| Formula | Space group | Theory | Remark | Resistivity at 300 K [μΩ cm] |
|---|---|---|---|---|
| TiNb2Si6 | C222 | r2SCAN meta-GGA | - | 16 |
| Y3Ru2Cd | P4/mmm | r2SCAN meta-GGA | doubtful | 16 |